crystal & symmetry & case & method & remark & result \\
\hline
Ni$_{5}$Ta & P$\bar{6}$2m, no. 189 & - & r²SCAN+SOC & - & D(E) averaged from about 0.2 eV below to about 0.2 eV above E$_{F}$ 0.761 states/eV per atom \\
As$_{3}$In$_{4}$N & Pmm2, no. 25 & on the lattice of In4NP3 & DFT-PBEsol & - & D(E) averaged from about 0.2 eV below to about 0.2 eV above E$_{F}$ 0.048 states/eV per atom \\
PdTaZn$_{2}$ & P4/mmm, no. 123 & - & DFT-HSE06 & - & D(E) averaged from about 0.2 eV below to about 0.2 eV above E$_{F}$ 0.278 states/eV per atom; average v$_{F}$ 7.177 10⁵ m/s; G$_{Hill}$ 54.90 GPa; Hill Young's modulus E$_{H}$ 147.2 GPa; single-crystal elastic constant C11 249.3 GPa; single-crystal elastic constant C12 91.42 GPa \\
TaSnS3Te & P3m1 & - & r²SCAN+D3(BJ) & - & D(E) averaged from about 0.2 eV below to about 0.2 eV above E$_{F}$ 0.569 states/eV per atom \\
Mo$_{2}$Si$_{4}$TiZr & Pm, no. 6 & - & TM & - & D(E) averaged from about 0.2 eV below to about 0.2 eV above E$_{F}$ 0.525 states/eV per atom \\
HfAlS & P4/nmm & on the lattice of HfGaS & r²SCAN+rVV10 & - & D(E) averaged from about 0.2 eV below to about 0.2 eV above E$_{F}$ 0.299 states/eV per atom \\
rock-salt TeZn & - & - & TM & - & D(E) averaged from about 0.2 eV below to about 0.2 eV above E$_{F}$ 0.474 states/eV per atom \\
CNTiV & P4mm, no. 99 & - & HSEsol+SOC & - & D(E) averaged from about 0.2 eV below to about 0.2 eV above E$_{F}$ 0.330 states/eV per atom \\
Ge$_{3}$Pd$_{3}$Ti$_{2}$V & Amm2, no. 38 & - & DFT-HSE06 & not the ground state; doubtful & D(E) averaged from about 0.2 eV below to about 0.2 eV above E$_{F}$ 0.509 states/eV per atom \\
C$_{4}$SiTaV$_{2}$ & P3m1, no. 156 & +2% biaxial strain in the (10-10) plane, other dimensions held & DFT-r2SCAN & - & D(E) averaged from about 0.2 eV below to about 0.2 eV above E$_{F}$ 0.602 states/eV per atom; energy relative to the unstrained structure 14.08 meV atom⁻¹; average of the two in-plane principal stresses (tension taken as positive) 9.140 GPa \\
CNRuTi & R$\bar{3}$m, no. 166 & - & DFT-r2SCAN & - & D(E) averaged from about 0.2 eV below to about 0.2 eV above E$_{F}$ 0.539 states/eV per atom \\
Li$_{3}$Tl & Fm$\bar{3}$m, no. 225 & - & WC & - & D(E) averaged from about 0.2 eV below to about 0.2 eV above E$_{F}$ 0.390 states/eV per atom; average v$_{F}$ 8.476 10⁵ m/s \\
LiBa2NbO6 & Fm-3m & - & SOGGA & doubtful: a missing or small moment may come from starting with too little spin, or none & D(E) averaged from about 0.2 eV below to about 0.2 eV above E$_{F}$ 1.197 states/eV per atom \\
AgInSb & Ima2, no. 46 & - & rMGGAC & - & D(E) averaged from about 0.2 eV below to about 0.2 eV above E$_{F}$ 0.413 states/eV per atom \\
CuLaNiY & Amm2, no. 38 & - & SCAN & - & D(E) averaged from about 0.2 eV below to about 0.2 eV above E$_{F}$ 0.789 states/eV per atom \\
As1 Nb1 Sb2 Ta2 & #38 & - & HSE12s & - & D(E) averaged from about 0.2 eV below to about 0.2 eV above E$_{F}$ 0.158 states/eV per atom; G$_{Hill}$ 93.31 GPa; Hill Young's modulus E$_{H}$ 233.8 GPa; Poisson's ratio ν$_{H}$ in the Hill approximation 0.253; longitudinal wave velocity of the polycrystalline aggregate 5.079 km/s; polycrystalline shear wave velocity 2.921 km/s \\